Calculations on a (100)-oriented film of Tc₂P₃ (roughly 10 Å in thickness, outermost P sites occupied by Sb) with SCAN+rVV10 yield a workfunction of 4.67 eV.
With GGA-PBEsol, we obtain for the VTiGe (001) surface (I4/mmm, No. 139) (6.9 Å slab) a workfunction of 3.63 eV.
With BLYP, we obtain for the Zn₅Pd₂Ir (100) surface (I4/mmm, No. 139) (9.7 Å slab) a workfunction of 3.96 eV.
Calculations on the GaCu₄Pd₇ (10-10) surface (P-3m1, No. 164) (11.0 Å slab) with rev-vdW-DF2 yield a workfunction of 4.92 eV.
Calculations on the AlPt₅ (110) surface (C2/m, No. 12) (10.9 Å slab) with HSE yield a workfunction of 5.15 eV.
Calculations on a (100)-oriented film of Co₅Ta₄ (≈12-Å-thick layer, film plane {110} in the underlying cubic frame, outermost Co exchanged for Rh) with GGA-PBEsol yield a workfunction of 4.33 eV.
With HSE, we obtain for the Al₅Cu₂Ni₂Co (110) surface (P4mm, No. 99) (6.1 Å slab) (remark: doubtful) a workfunction of 4.78 eV.
With AM05, we obtain for the (110) surface of LaZrPd2 (P4/mmm) (9.5 Å film) a workfunction of 2.46 eV.
Calculations on the (100) surface of Ta2InSe2S2 (Imm2) (5.1 Å film) with HSE (remark: doubtful) yield a workfunction of 4.47 eV.
With HSE, we obtain for the L12 Al₃Yb (311) surface (7.6 Å slab) a workfunction of 3.45 eV.
With LDA, we obtain for the Ag₂YLa (110) surface (Fm-3m, No. 225) (7.8 Å slab) a workfunction of 3.33 eV.
With HSE, we obtain for the MoW₅ (110) surface (P4/mmm, No. 123) (8.9 Å slab) a workfunction of 4.96 eV.
Calculations on the Ag₂Pd₅Zr (100) surface (I4/mmm, No. 139) (6.0 Å slab) with EV93 yield a workfunction of 3.89 eV.
With r²SCAN, we obtain for the (110) surface of VMnRuZn (F-43m) (4.2 Å film) (remark: doubtful) a workfunction of 4.65 eV.
With rVV10, we obtain for a 2D sheet of Sn₂Se₃ (R-3m, No. 166) (2-layer stack) a workfunction of 5.32 eV.
Calculations on the (0001) surface of YPt2Pd3 (R-3m) (14.0 Å film) with GGA-PBEsol yield a workfunction of 4.27 eV.
Calculations on the (010) surface of Y6RuRh5 (Cmmm) (21.5 Å film) with HSE yield a workfunction of 3.51 eV.
With LDA, we obtain for the PtKF₆ (11-20) surface (R-3, No. 148) (11.2 Å slab) a workfunction of 8.29 eV.
With r2SCAN+rVV10, we obtain for the V₅Ti (110) surface (C2/m, No. 12) (14.5 Å slab) a workfunction of 3.94 eV.
Calculations on the α-Po (311) surface (8.0 Å slab) with r2SCAN+D3(BJ) yield a workfunction of 4.29 eV.
With HSE, we obtain for a (110)-oriented film of Ru₂TiSi (roughly 15 Å in thickness, outermost Si sites occupied by Ge) a workfunction of 4.21 eV.
With N12, we obtain for the (100) surface of La2Rh2Au (P4/mbm) (7.4 Å film) a workfunction of 2.24 eV.
With GGA-PBEsol, we obtain for the (010) surface of Si2C (P2/m) (7.7 Å film) a workfunction of 4.57 eV.
With BEEF-vdW, we obtain for the Nb₃B₂ (101) surface (P4/mbm, No. 127) (8.7 Å slab) a workfunction of 4.00 eV. In experiments on Nb3B2 (P4/mbm), the work function is 3.37 eV (298 K).
With LDA, we obtain for the CuV₅ (010) surface (Cmmm, No. 65) (18.0 Å slab) a workfunction of 4.96 eV.
With optB88-vdW, we obtain for the Ga₃RhSc₂ (10-10) surface (P6₃/mmc, No. 194) (4.5 Å slab) a workfunction of 3.56 eV.
Calculations on a (100)-oriented film of Ir₃W (approximately 9 Å in thickness, {0001}-oriented in the parent hexagonal frame, nickel in place of the outermost iridium) with GGA-PBEsol yield a workfunction of 4.98 eV.
Calculations on the (110) surface of RuNiCuAl2 (I4mm) (6.3 Å film) with HISS yield a workfunction of 4.83 eV.
With r²SCAN, we obtain for a (10-11)-oriented film of Sn₄Pd₂Ir (thickness: approx. 11 Å, indexing: ordered cell, substitution: Ge for outermost Sn) a workfunction of 4.61 eV.
With HSEsol+SOC, we obtain for a (11-20)-oriented film of Sc₂SiS (≈7-Å-thick layer, film plane {110} in the underlying cubic frame, outermost Sc exchanged for Y) a workfunction of 3.65 eV.
Calculations on the MoTi₅ (110) surface (P-1, No. 2) (7.9 Å slab) with r²SCAN yield a workfunction of 3.86 eV.
With GGA-PBEsol, we obtain for the (10-10) surface of NpIrSn (P-62m) (12.6 Å film) a workfunction of 3.38 eV.